{"formula": "amorphous SiO2 terminated with free OH groups at 1.4 per nm²", "case": "etch step (*O)3SiF + HF(g) + HF(g) → (*O)2SiF2 + *OH + HF(g) (HF breaking the Si-O back bond, with a second HF as the proton's relay), at the Si that starts bonded to F at 1.58, O at 1.63, O at 1.63 and O at 1.65 Å, whose 1.65 Å bond breaks, 1.45 nm² cell", "xc": "r2SCAN+rVV10", "remark": "one patch of a glass that a learned potential made; one site of one small amorphous model; the surface is metastable, as it has a lower form", "vacuum-aligned HOMO level of the starting slab [eV]": -8.04, "LUMO level of the slab before the etch step (E_vac = 0) [eV]": -2.22}
{"formula": "H/Si(100)-(2×1) at one H per dimer atom", "case": "full inhibitor layer of butylphosphonic acid (bound by BuPO3H2 + H* → PC4H10O3* + H2), 1.18 nm² cell, 5.1 molecules per nm²", "xc": "r2SCAN+rVV10", "remark": "this layer may not form", "highest occupied level of the slab relative to vacuum [eV]": -4.54, "conduction band minimum of the slab relative to vacuum [eV]": -2.98}